Simulation summary

With DFT (PBEsol), we obtain for hexagonal Al2PtIrMg4 in P-6m2 a bulk modulus of 98 GPa. With DFT (PBEsol), we obtain for tetragonal Au5La4Ca in P4/mmm a bulk modulus of 66 GPa.